[r2SCAN meta-GGA] N4 O1 Si4 [Pmm2]: bulk modulus = 195 GPa